First-principles data

Cd2LuO6Sb (C2/m), constrained to the Ca2LuSbO6 lattice by TASK → effective mass of electrons 0.30 m0
ordered In0.75Ga0.25Sb (P-4m2) by r2SCAN → cell length a 4.558 Å, unit cell dimension c 12.95 Å, crystallographic density Dx 5.563 g cm⁻³, average distance from each atom to its closest neighbor 2.780 Å
Cl6Cu2Rh (R-3) by rVV10 (remark: doubtful: the cell is unstable against strain in DFT) → elastic stiffness coefficient c11 27.71 GPa, elastic stiffness coefficient c12 48.03 GPa, elastic stiffness coefficient c13 10.72 GPa, elastic stiffness coefficient c33 35.00 GPa, elastic stiffness coefficient c44 5.69 GPa
ScAu2O4 (I41/a) by SevenNet-l3i5 (machine-learned potential) → Voigt–Reuss–Hill shear modulus 46.81 GPa, E_Hill 127.4 GPa, elastic stiffness coefficient c11 242.2 GPa, elastic stiffness coefficient c12 119.1 GPa, elastic stiffness coefficient c13 110.1 GPa, elastic stiffness coefficient c33 216.8 GPa
GaIr3La2Si4 (P-4m2) by PET-MAD-S 1.6 (machine-learned potential) → heat of formation -0.94 eV/atom
NiPt2Zn (I4/mmm), magnetic moments reversed on every other (110) plane by r2SCAN → volume 13.7 Å³/atom
Cu3Ga3S5Se (P31m) by HSE06 → calculated band gap 1.05 eV
Bi3O9RuTi2 (P-3m1) by GAM → near-Fermi-level density of states (DOS, window half-width ≈ 0.4 eV) 0.268 states/eV per atom
Al2NiRh (Imm2) by MS-PBEl → near-Fermi-level density of states (DOS, window half-width ≈ 0.2 eV) 0.551 states/eV per atom, average band velocity magnitude at EF 4.341 10⁵ m/s
C2H7ClN4O4S (P-1) by rev-vdW-DF2 → calculated band gap 3.24 eV
Pt4SSe9Ti (P3m1) by optB88-vdW → calculated band gap 0.00 eV
AgZn2GaO4 (C2) by SevenNet-0 (machine-learned potential) → energy per atom referenced to the I-42m atomic arrangement 13.54 meV/atom
tin carbide (P63mc), -1.6% [11-20] uniaxial strain by r2SCAN → directionally averaged hole effective mass (harmonic mean) 0.233 m0, E_strained − E_unstrained 3.304 meV/atom, uniaxial tensile stress (negative in compression) -4.032 GPa
AgCu3Zn4 (P4/mmm), +1.5% [001] uniaxial strain by HSE06 → near-Fermi-level density of states (DOS, window half-width ≈ 0.2 eV) 0.202 states/eV per atom
AlHfMgO6Sc (R3) by PBEsol → Debye temperature from elastic wave velocities 598.6 K
BaYLiTe3 (P21/m) by MACE-MPA-0 (machine-learned potential) → heat of formation -1.50 eV/atom